orthorhombic ZnAg8Mg2 (Imm2); r2SCAN; volume 18 Å³ per atom